Simulation summary

Q: What does SevenNet-0 (machine-learned potential) give for Ta8Nb2Ge5 [C2/m]?
A: The Voigt–Reuss–Hill shear modulus is 34.13 GPa and the isotropic Young's modulus in the Voigt–Reuss–Hill (VRH) scheme is 96.29 GPa.

Experiment gives PbZrO3 (Pm-3m) a C11 of 180 GPa (cubic perovskite, single crystal, paraelectric phase, just above Tc, slightly clamped, Brillouin light scattering) and a C44 of 71.3 GPa (cubic perovskite, single crystal, paraelectric phase, about 151 K above the antiferroelectric transition, Brillouin light scattering).
Q: What does DFT-PBE give for cubic PbZrO3 [Pm-3m]?
A: The Voigt–Reuss–Hill shear modulus is 79.45 GPa, the isotropic Young's modulus in the Voigt–Reuss–Hill (VRH) scheme is 203.8 GPa, the elastic stiffness constant C11 is 293.4 GPa, the elastic stiffness constant C12 is 87.56 GPa and the elastic stiffness constant C44 is 66.77 GPa.

Q: What does optB88-vdW give for cubic perovskite PbSnO3 [Pm-3m]?
A: The Voigt–Reuss–Hill shear modulus is 80.75 GPa, the isotropic Young's modulus in the Voigt–Reuss–Hill (VRH) scheme is 201.6 GPa, the elastic stiffness constant C11 is 239.1 GPa, the elastic stiffness constant C12 is 80.77 GPa and the elastic stiffness constant C44 is 81.83 GPa.

Task: estimate the PET-OMAD-S (machine-learned potential) result for Zr6CN3 [R3].
Answer: Voigt–Reuss–Hill shear modulus 109.2 GPa, isotropic Young's modulus in the Voigt–Reuss–Hill (VRH) scheme 271.2 GPa, elastic stiffness constant C11 324.7 GPa, elastic stiffness constant C12 114.5 GPa, elastic stiffness constant C13 84.94 GPa and elastic stiffness constant C33 362.1 GPa

Task: estimate the DFT-PBE result for rock-salt LaAs [Fm-3m].
Answer: Voigt–Reuss–Hill shear modulus 40.02 GPa, isotropic Young's modulus in the Voigt–Reuss–Hill (VRH) scheme 99.76 GPa, elastic stiffness constant C11 150.5 GPa, elastic stiffness constant C12 23.06 GPa and elastic stiffness constant C44 29.04 GPa

Measurements on GeO2 (amorphous, glass) find a Young's modulus of 43.3 GPa. Measurements on GeO2 (tetragonal, P42/mnm) find a shear modulus of 150 GPa (isotropic average).
Q: What does DFT-PBEsol give for cristobalite-type GeO2 [P41212]?
A: The Voigt–Reuss–Hill shear modulus is 23.43 GPa, the isotropic Young's modulus in the Voigt–Reuss–Hill (VRH) scheme is 49.23 GPa, the elastic stiffness constant C12 is 1.92 GPa, the elastic stiffness constant C13 is 9.03 GPa, the elastic stiffness constant C33 is 40.60 GPa and the elastic stiffness constant C44 is 43.15 GPa.

Task: estimate the DFT-PBE result for TiSiO4 [F-43m].
Answer: Voigt–Reuss–Hill shear modulus 25.17 GPa, isotropic Young's modulus in the Voigt–Reuss–Hill (VRH) scheme 70.15 GPa, elastic stiffness constant C11 131.9 GPa, elastic stiffness constant C12 98.72 GPa and elastic stiffness constant C44 33.32 GPa

Task: estimate the MACE-MPA-0 (machine-learned potential) result for CoAu2Ag [Pmm2].
Answer: Voigt–Reuss–Hill shear modulus 28.41 GPa, isotropic Young's modulus in the Voigt–Reuss–Hill (VRH) scheme 79.23 GPa, Poisson's ratio (Voigt–Reuss–Hill average) 0.394, longitudinal sound velocity vl (polycrystalline) 3.402 km s⁻¹, speed of sound (shear waves, polycrystal) 1.421 km s⁻¹ and θD from elastic constants 187.8 K

Task: estimate the MACE-MPA-0 (machine-learned potential) result for CePdSn [F-43m].
Answer: Voigt–Reuss–Hill shear modulus 31.74 GPa, isotropic Young's modulus in the Voigt–Reuss–Hill (VRH) scheme 83.64 GPa, elastic stiffness constant C11 135.0 GPa, elastic stiffness constant C12 47.29 GPa, elastic stiffness constant C44 25.51 GPa and Poisson's ratio (Voigt–Reuss–Hill average) 0.318

Task: estimate the CHGNet 0.3.0 (machine-learned potential) result for Cd3ZnS4 [P-43m].
Answer: Voigt–Reuss–Hill shear modulus 10.87 GPa, isotropic Young's modulus in the Voigt–Reuss–Hill (VRH) scheme 30.52 GPa, elastic stiffness constant C11 63.33 GPa, elastic stiffness constant C12 47.92 GPa, elastic stiffness constant C44 13.68 GPa and Poisson's ratio (Voigt–Reuss–Hill average) 0.404

Task: estimate the r2SCAN+D3(BJ) result for Hg2ZnSTe2 [P3m1].
Answer: Voigt–Reuss–Hill shear modulus 12.29 GPa, isotropic Young's modulus in the Voigt–Reuss–Hill (VRH) scheme 33.94 GPa, elastic stiffness constant C11 59.94 GPa, elastic stiffness constant C12 39.29 GPa, elastic stiffness constant C13 35.79 GPa and elastic stiffness constant C33 90.77 GPa

Task: estimate the PET-MAD-S 1.6 (machine-learned potential) result for Ga4AlPSb4 [Cm].
Answer: Voigt–Reuss–Hill shear modulus 32.77 GPa and isotropic Young's modulus in the Voigt–Reuss–Hill (VRH) scheme 81.55 GPa

Q: What does DFT-PBEsol give for CdAs2O6 [P-31m]?
A: The Voigt–Reuss–Hill shear modulus is 64.32 GPa, the isotropic Young's modulus in the Voigt–Reuss–Hill (VRH) scheme is 168.1 GPa, the elastic stiffness constant C11 is 325.0 GPa, the elastic stiffness constant C12 is 143.3 GPa and the elastic stiffness constant C13 is 75.36 GPa.

Q: What does rigid-ion Morse (force field) give for MnZnO2 [Pmc21]?
A: The Voigt–Reuss–Hill shear modulus is 25.80 GPa and the isotropic Young's modulus in the Voigt–Reuss–Hill (VRH) scheme is 71.96 GPa.

Q: What does CHGNet 0.3.0 (machine-learned potential) give for Mg2CrWO8 [Amm2]?
A: The Voigt–Reuss–Hill shear modulus is 18.84 GPa, the isotropic Young's modulus in the Voigt–Reuss–Hill (VRH) scheme is 49.67 GPa, the Poisson's ratio (Voigt–Reuss–Hill average) is 0.319, the longitudinal sound velocity vl (polycrystalline) is 4.089 km s⁻¹, the speed of sound (shear waves, polycrystal) is 2.110 km s⁻¹ and the θD from elastic constants is 295.4 K.

Q: What does DFT-PBEsol give for In2PAs [P-4m2]?
A: The Voigt–Reuss–Hill shear modulus is 29.04 GPa, the isotropic Young's modulus in the Voigt–Reuss–Hill (VRH) scheme is 75.10 GPa, the elastic stiffness constant C11 is 105.8 GPa, the elastic stiffness constant C12 is 28.24 GPa, the elastic stiffness constant C13 is 47.55 GPa and the elastic stiffness constant C33 is 85.31 GPa.

Q: What does PET-OMat-S (machine-learned potential) give for CuPt-ordered GaAlAs2 [R3m]?
A: The Voigt–Reuss–Hill shear modulus is 39.73 GPa, the isotropic Young's modulus in the Voigt–Reuss–Hill (VRH) scheme is 98.49 GPa, the Poisson's ratio (Voigt–Reuss–Hill average) is 0.240, the HV (empirical estimate) is 5.999 GPa, the longitudinal sound velocity vl (polycrystalline) is 5.180 km s⁻¹ and the speed of sound (shear waves, polycrystal) is 3.031 km s⁻¹.

When SiO2 (P6222) is measured, the shear modulus is 41.5 GPa (high quartz, high-temperature phase), the Young's modulus is 99.1 GPa (high quartz, high-temperature phase), the Poisson's ratio is 0.194 (high quartz, high-temperature phase) and the longitudinal speed of sound is 6.964 km/s (β-quartz, single crystal, 1000 K, Hill average from single-crystal constants, resonance).
Q: What does DFT-PBE give for high quartz (SiO2)?
A: The Voigt–Reuss–Hill shear modulus is 29.73 GPa, the isotropic Young's modulus in the Voigt–Reuss–Hill (VRH) scheme is 83.10 GPa, the energy relative to the Pna21 phase is 11.45 meV/atom, the Poisson's ratio (Voigt–Reuss–Hill average) is 0.397 and the longitudinal sound velocity vl (polycrystalline) is 8.581 km s⁻¹.

Q: What does GFN1-xTB (tight binding) give for Ga2AlAs3 [Cm]?
A: The Voigt–Reuss–Hill shear modulus is 27.77 GPa, the isotropic Young's modulus in the Voigt–Reuss–Hill (VRH) scheme is 72.04 GPa, the highest phonon frequency at q = 0 for the cell used in the calculation is 320.7 cm-1 and the E − E(Imm2 ordering) is 2.591 meV/atom.

Q: What does GFN1-xTB (tight binding) give for SiGe [Pmma]?
A: The Voigt–Reuss–Hill shear modulus is 39.00 GPa, the isotropic Young's modulus in the Voigt–Reuss–Hill (VRH) scheme is 100.2 GPa, the Poisson's ratio (Voigt–Reuss–Hill average) is 0.284, the HV (empirical estimate) is 5.890 GPa, the longitudinal sound velocity vl (polycrystalline) is 5.976 km s⁻¹ and the speed of sound (shear waves, polycrystal) is 3.283 km s⁻¹.

Task: estimate the PET-MAD-S 1.6 (machine-learned potential) result for CuSe [F-43m] (on the lattice of CuS).
Answer: Voigt–Reuss–Hill shear modulus 4.47 GPa, isotropic Young's modulus in the Voigt–Reuss–Hill (VRH) scheme 13.28 GPa, elastic stiffness constant C11 170.0 GPa, elastic stiffness constant C12 165.2 GPa, elastic stiffness constant C44 6.76 GPa and Poisson's ratio (Voigt–Reuss–Hill average) 0.487

Task: estimate the MACE-MPA-0 (machine-learned potential) result for Mg4ZnO5 [I4/mmm].
Answer: Voigt–Reuss–Hill shear modulus 100.6 GPa, isotropic Young's modulus in the Voigt–Reuss–Hill (VRH) scheme 247.6 GPa, elastic stiffness constant C11 302.4 GPa, elastic stiffness constant C12 56.21 GPa, elastic stiffness constant C13 102.4 GPa and elastic stiffness constant C33 251.3 GPa

Q: What does SevenNet-l3i5 (machine-learned potential) give for Ba3ZrSn2O9 [P4/mmm]?
A: The Voigt–Reuss–Hill shear modulus is 89.59 GPa, the isotropic Young's modulus in the Voigt–Reuss–Hill (VRH) scheme is 222.4 GPa, the Poisson's ratio (Voigt–Reuss–Hill average) is 0.241, the longitudinal sound velocity vl (polycrystalline) is 6.327 km s⁻¹, the speed of sound (shear waves, polycrystal) is 3.696 km s⁻¹ and the θD from elastic constants is 495.6 K.

Q: What does DFT-PBE give for Ga2BAs3 [P3m1]?
A: The Voigt–Reuss–Hill shear modulus is 48.90 GPa, the isotropic Young's modulus in the Voigt–Reuss–Hill (VRH) scheme is 120.0 GPa, the elastic stiffness constant C11 is 135.1 GPa, the elastic stiffness constant C12 is 40.96 GPa, the elastic stiffness constant C13 is 33.36 GPa and the elastic stiffness constant C33 is 175.4 GPa.